First-principles data

| Compound | System | Functional | Remark | N 1s core-level shift relative to the mean binding energy inside defect-free Al0.25Ga0.75N [eV] | N 1s initial-state shift with respect to the average binding energy in the interior of the Al0.25Ga0.75N without the defect [eV] | Final-state contribution to the N 1s binding-energy shift relative to the mean line inside defect-free Al0.25Ga0.75N [eV] |
|---|---|---|---|---|---|---|
| slab of Al0.25Ga0.75N with Si3N4-covered polar faces | N atom (bonded to 2 Si at 1.64 to 1.65 Å with an angle of 137°; 3.0 Å from the defect's centre; 3.7 Å into the amorphous Si3N4 from the interface at the N face (000-1) of Al0.25Ga0.75N) at an N vacancy (charge -1; 1.8 Å into the amorphous Si3N4 from the interface at the N face (000-1) of Al0.25Ga0.75N) in a stack | PBEsol ΔSCF on HSE06 geometries | atoms' shifts narrowly missed their lab check; one small model of the interface; includes this model's interface dipole | -2.07 | -2.50 | 0.43 |